Simulation summary

r2SCAN+rVV10 gives SiMe3(NHSiMe3) adsorbed on bare Cu(111) (adsorbed as the whole molecule, 0.67 per square nanometre) a minimum H-Cu distance between adsorbate H and surface Cu of 2.30 Å.